Simulation summary

SnSi4C5 (space group R3m, No. 160), neutral Si vacancy defect (site 2 of 4), calculated in a cell of 30 atoms
functional: r2SCAN
remark: doubtful: the moment doesn't fit the electron count, so bands are partly filled on this k-mesh
total magnetization of the cell: 3.726 Bohr magnetons
highest spin magnetic moment among all atomic sites: 0.487 Bohr magnetons

MgZn5O6 (space group P3m1), P substituting for O (site 2 of 6), 1 in 18
functional: LDA
total magnetization of the cell: 1 Bohr magnetons
highest spin magnetic moment among all atomic sites: 0.471 Bohr magnetons

normal spinel Zn2SnO4, neutral Zn-on-Sn antisite, calculated in a cell of 28 atoms
functional: TPSS
remark: doubtful
total magnetization of the cell: 2 Bohr magnetons
highest spin magnetic moment among all atomic sites: 0.220 Bohr magnetons

stishovite (SiO2) (space group P42/mnm), neutral Si vacancy, 24-atom cell
functional: BLYP
remark: doubtful: the moment doesn't fit the electron count, so bands are partly filled on this k-mesh
total magnetization of the cell: 3.518 Bohr magnetons
highest spin magnetic moment among all atomic sites: 0.507 Bohr magnetons

HfNbCrN3 (space group P3m1, No. 156), S-on-N substitution (next to 3 Hf and 3 Nb), 1-in-12 replacement
functional: HSE06
remark: doubtful: the cells may differ in a second way, such as a distortion that only some of them made, so their differences needn't come from the stated change
total magnetization of the cell: 8.792 Bohr magnetons
highest spin magnetic moment among all atomic sites: 2.429 Bohr magnetons

MgCr2O4 (space group I41/amd, No. 141), Sb-on-Mg substitution, 1-in-4 replacement
functional: PBEsol
remark: doubtful
total magnetization of the cell: 0.077 Bohr magnetons
highest spin magnetic moment among all atomic sites: 2.806 Bohr magnetons

Na2CuP (space group Cmcm, No. 63), C-on-P substitution, 1-in-8 replacement
functional: AM05
remark: doubtful: the moment doesn't fit the electron count, so bands are partly filled on this k-mesh
total magnetization of the cell: 0.889 Bohr magnetons
highest spin magnetic moment among all atomic sites: 0.316 Bohr magnetons

BN (space group Fmm2, No. 42), neutral H interstitial defect, +0.75% biaxial strain in the (010) plane, 24-atom supercell
functional: LDA
remark: doubtful: the moment doesn't fit the electron count, so bands are partly filled on this k-mesh
total magnetization of the cell: 0.573 Bohr magnetons
highest spin magnetic moment among all atomic sites: 0.019 Bohr magnetons